formula	system	theory	volume [Å³ per atom]
CuAu-type PtNi	AFM stacking of FM (001) layers	PBEsol	12.7